hybrid DFT (HSE06) gives monoclinic Nb5VMo6Si4 (C2) an electronic DOS in a window of about ±0.4 eV centered on the Fermi energy of 0.308 states/eV per atom and an E_mix (ref. V3Mo3Si2 and Nb3Mo3Si2, both R32) of 11.83 meV atom⁻¹.
hybrid DFT (HSE06) predicts that monoclinic Pd7AuIn4 (Cm) (close pair) has an electronic DOS in a window of about ±0.4 eV centered on the Fermi energy of 0.275 states/eV per atom.
DFT (r2SCAN) predicts that tetragonal Ca4CdHg3Ge4 (I-42m) has an electronic DOS in a window of about ±0.4 eV centered on the Fermi energy of 0.255 states/eV per atom and an E_mix (ref. CaHgGe and CaCdGe, both P4/nmm) of -1.000 meV atom⁻¹.
DFT (LDA) predicts that orthorhombic RuCo3Si8 (Fmmm) has an electronic DOS in a window of about ±0.4 eV centered on the Fermi energy of 0.443 states/eV per atom.
HSE12s predicts that Ti2PdIn (P4/mmm) has an electronic DOS in a window of about ±0.4 eV centered on the Fermi energy of 0.878 states/eV per atom.
DFT (LDA) predicts that monoclinic ordered Hf0.5Ti0.5Au (C2/m) has an electronic DOS in a window of about ±0.4 eV centered on the Fermi energy of 1.058 states/eV per atom, a spin polarisation near the Fermi level of 8.16 % and a largest single-site spin moment (m_max) of 0.697 Bohr magnetons.
DFT (LDA) gives the point defect V_Mg (q = 0) (next to 12 Mg) in hexagonal Mg14ZrNi (P-6m2) (32-atom cell) an electronic DOS in a window of about ±0.4 eV centered on the Fermi energy of 0.555 states/eV per atom.
DFT (r2SCAN) gives a neutral Rh vacancy in TaIrRh (P63/mmc) (36-atom cell) an electronic DOS in a window of about ±0.4 eV centered on the Fermi energy of 0.558 states/eV per atom.
DFT-PBEsol gives the point defect V_O (q = 0) in tetragonal Ba2Fe2OS2F2 (I4/mmm) (36-atom cell) an electronic DOS in a window of about ±0.4 eV centered on the Fermi energy of 0.417 states/eV per atom, a spin polarisation near the Fermi level of -39.70 %, a net spin magnetisation per cell of 29.61 Bohr magnetons and a largest single-site spin moment (m_max) of 3.217 Bohr magnetons.
hybrid DFT (HSE06) gives the point defect Si_i (q = 0) in tetragonal Sr2Rh2GeSi (P4mm) (24-atom cell) an electronic DOS in a window of about ±0.4 eV centered on the Fermi energy of 0.340 states/eV per atom.
SOGGA gives trigonal Pt5S3Se5Te2 (P3m1) an electronic DOS in a window of about ±0.4 eV centered on the Fermi energy of 0.287 states/eV per atom.
r²SCAN-L predicts that the point defect Y_Mg (q = 0) (site 1 of 2) in hexagonal CaMg6Y (P-6m2) (48-atom cell) has an electronic DOS in a window of about ±0.4 eV centered on the Fermi energy of 0.704 states/eV per atom.
LDA+U gives NiAl2O4 (I41/amd) an electronic DOS in a window of about ±0.4 eV centered on the Fermi energy of 0.427 states/eV per atom, a spin polarisation near the Fermi level of -100 % and a largest single-site spin moment (m_max) of 1.656 Bohr magnetons.
hybrid DFT (HSE06) gives the point defect Ru_Si (q = 0) in tetragonal Hf2RuSi2 (P4/mbm) (30-atom cell) an electronic DOS in a window of about ±0.4 eV centered on the Fermi energy of 0.303 states/eV per atom.
MS-PBEl gives the point defect V_Ag (q = 0) (site 1 of 2) in tetragonal Ag2MnAlS4 (I-4) (32-atom cell) (remark: doubtful: the average over energy may be far from the value at the Fermi level itself, and can even change the other way) an electronic DOS in a window of about ±0.4 eV centered on the Fermi energy of 0.375 states/eV per atom.
DFT (r2SCAN) gives the point defect Sn_Ti (14-fold site) in tetragonal Ti6In2N (P4/mmm) (16.7% Sn) an electronic DOS in a window of about ±0.4 eV centered on the Fermi energy of 0.987 states/eV per atom.
DFT-PBEsol predicts that Sb substituting for Sn in Ni10Sn3 (P63/m) (1 in 6) has an electronic DOS in a window of about ±0.4 eV centered on the Fermi energy of 1.153 states/eV per atom.
DFT-PBEsol gives a neutral Cu interstitial in Y6VO12 (R-3) (38-atom cell) (remark: doubtful) an electronic DOS in a window of about ±0.4 eV centered on the Fermi energy of 0.081 states/eV per atom and a net spin magnetisation per cell of 1 Bohr magnetons.
MS2 predicts that Sr2TaNbO6 (P4/mmm) has an electronic DOS in a window of about ±0.4 eV centered on the Fermi energy of 0.242 states/eV per atom.
r²SCAN+SOC gives the point defect Sb_Mo in D019 MoIr3 (1 in 6) an electronic DOS in a window of about ±0.4 eV centered on the Fermi energy of 0.595 states/eV per atom.
DFT-PBEsol predicts that tetragonal FeRh4CuGa2 (P4/mmm) has an electronic DOS in a window of about ±0.4 eV centered on the Fermi energy of 0.621 states/eV per atom, a spin polarisation near the Fermi level of -8.89 % and a largest single-site spin moment (m_max) of 3.213 Bohr magnetons.
hybrid DFT (HSE06) gives N substituting for C in TiTaAlC (P-6m2) (1 in 8) an electronic DOS in a window of about ±0.4 eV centered on the Fermi energy of 0.272 states/eV per atom.
vdW-DF3-opt1 predicts that tetragonal Hf4CuZn3 (P4/mmm) has an electronic DOS in a window of about ±0.4 eV centered on the Fermi energy of 0.745 states/eV per atom.
r²SCAN+SOC gives a neutral Nb vacancy (15-fold site) in Nb3GaC (Cmcm) (30-atom cell) an electronic DOS in a window of about ±0.4 eV centered on the Fermi energy of 0.471 states/eV per atom.
r²SCAN+SOC predicts that the point defect Al_Mg (q = 0) in trigonal Mg3Y3PtCuAl (P3) (27-atom cell) has an electronic DOS in a window of about ±0.4 eV centered on the Fermi energy of 0.591 states/eV per atom.
DFT-PBEsol gives the point defect Ca_La in tetragonal MgLaPd2Ga (I-4m2) (1 in 5) an electronic DOS in a window of about ±0.4 eV centered on the Fermi energy of 0.545 states/eV per atom.
DFT (LDA) predicts that the point defect Ta_Mo (q = 0) (site 2 of 2) in orthorhombic TaNbMo2S8 (Pmm2) (24-atom cell) has an electronic DOS in a window of about ±0.4 eV centered on the Fermi energy of 0.514 states/eV per atom.
DFT (r2SCAN) gives the point defect Zn_Ta (q = 0) in tetragonal TaPdZn2 (P4/mmm) (32-atom cell) an electronic DOS in a window of about ±0.4 eV centered on the Fermi energy of 0.443 states/eV per atom.
optB88-vdW gives ZrRh6Ge4 (P-6m2) an electronic DOS in a window of about ±0.4 eV centered on the Fermi energy of 0.478 states/eV per atom.
DFT-PBEsol gives the point defect V_Rh (q = 0) (4-fold site) in hexagonal SrRh6SbAs3 (P-6m2) (33-atom cell) an electronic DOS in a window of about ±0.4 eV centered on the Fermi energy of 0.501 states/eV per atom.
r²SCAN+SOC predicts that NbTi2Sn2S10 (C2/m) has an electronic DOS in a window of about ±0.4 eV centered on the Fermi energy of 0.222 states/eV per atom.
HISS gives MgScZnIn (F-43m) an electronic DOS in a window of about ±0.4 eV centered on the Fermi energy of 0.320 states/eV per atom.